{"formula": "Pt3IrSi4", "sg": "Cm", "xc": "revTPSS", "density of states within about 0.4 eV of the Fermi level [states/eV per atom]": 0.227}
{"formula": "monoclinic InSe", "sg": "C2/m", "case": "sheet, 1 layer", "xc": "LAK", "ionization energy [eV]": 5.7}